Within DFT-r2SCAN, Ca2Pt4Ga3 (No. 64) is found to have an optical absorption per unit volume of a small spherical particle in water between 400 and 700 nm of 21 μm²/μm³ and an optical absorption per unit volume of a small spherical particle in water between 700 and 1350 nm of 4.6 μm²/μm³.
Within DFT-r2SCAN, SrPdGa2Si (No. 44) is found to have an optical absorption per unit volume of a small spherical particle in water between 400 and 700 nm of 14 μm²/μm³ and an optical absorption per unit volume of a small spherical particle in water between 700 and 1350 nm of 7.4 μm²/μm³.
Within DFT-r2SCAN, La4Ni3Sn (No. 25) is found to have an optical absorption per unit volume of a small spherical particle in water between 400 and 700 nm of 15 μm²/μm³ and an optical absorption per unit volume of a small spherical particle in water between 700 and 1350 nm of 5.8 μm²/μm³.
Within DFT-r2SCAN, HoAg2In (Fm-3m) is found to have an optical absorption per unit volume of a small spherical particle in water between 400 and 700 nm of 18 μm²/μm³ and an optical absorption per unit volume of a small spherical particle in water between 700 and 1350 nm of 6.1 μm²/μm³.
Within DFT-r2SCAN, ScNbAl4 (No. 216) is found to have an optical absorption per unit volume of a small spherical particle in water between 400 and 700 nm of 10 μm²/μm³ and an optical absorption per unit volume of a small spherical particle in water between 700 and 1350 nm of 2.8 μm²/μm³.
Within r2SCAN+rVV10, Y4SiTe2S (No. 10) is found to have an optical absorption per unit volume of a small spherical particle in water between 400 and 700 nm of 17 μm²/μm³ and an optical absorption per unit volume of a small spherical particle in water between 700 and 1350 nm of 12 μm²/μm³.
Within DFT-r2SCAN, Sr4CaNb3O12 (No. 229) is found to have an optical absorption per unit volume of a small spherical particle in water between 400 and 700 nm of 0.65 μm²/μm³ and an optical absorption per unit volume of a small spherical particle in water between 700 and 1350 nm of 2.6 μm²/μm³.
Within DFT-r2SCAN, BaPt3Ga4 (P4/mmm) is found to have an optical absorption per unit volume of a small spherical particle in water between 400 and 700 nm of 23 μm²/μm³ and an optical absorption per unit volume of a small spherical particle in water between 700 and 1350 nm of 4.3 μm²/μm³.
Ru5PtAl6 (No. 71) was studied in DFT-r2SCAN, where its optical absorption per unit volume of a small spherical particle in water between 400 and 700 nm equals 19 μm²/μm³ and its optical absorption per unit volume of a small spherical particle in water between 700 and 1350 nm equals 11 μm²/μm³.
MgNi4P2 (No. 166) was studied in DFT-r2SCAN, where its optical absorption per unit volume of a small spherical particle in water between 400 and 700 nm equals 20 μm²/μm³ and its optical absorption per unit volume of a small spherical particle in water between 700 and 1350 nm equals 8.0 μm²/μm³.
Within DFT-r2SCAN, InGa (No. 59) is found to have an optical absorption per unit volume of a small spherical particle in water between 400 and 700 nm of 3.3 μm²/μm³ and an optical absorption per unit volume of a small spherical particle in water between 700 and 1350 nm of 0.87 μm²/μm³.
Within DFT-r2SCAN, Ca2PtP (No. 38) is found to have an optical absorption per unit volume of a small spherical particle in water between 400 and 700 nm of 13 μm²/μm³ and an optical absorption per unit volume of a small spherical particle in water between 700 and 1350 nm of 8.6 μm²/μm³.
Hf3ZrZn4 (No. 123) was studied in DFT-r2SCAN, where its optical absorption per unit volume of a small spherical particle in water between 400 and 700 nm equals 13 μm²/μm³ and its optical absorption per unit volume of a small spherical particle in water between 700 and 1350 nm equals 4.0 μm²/μm³.
Within DFT-r2SCAN, YVSn (P4/nmm) is found to have an optical absorption per unit volume of a small spherical particle in water between 400 and 700 nm of 15 μm²/μm³ and an optical absorption per unit volume of a small spherical particle in water between 700 and 1350 nm of 5.6 μm²/μm³.
CaY2ScS4 (No. 10) was studied in DFT-r2SCAN, where its optical absorption per unit volume of a small spherical particle in water between 400 and 700 nm equals 48 μm²/μm³ and its optical absorption per unit volume of a small spherical particle in water between 700 and 1350 nm equals 7.9 μm²/μm³.
La3Rh7Pt2 (No. 166) was studied in DFT-r2SCAN, where its optical absorption per unit volume of a small spherical particle in water between 400 and 700 nm equals 12 μm²/μm³ and its optical absorption per unit volume of a small spherical particle in water between 700 and 1350 nm equals 3.4 μm²/μm³.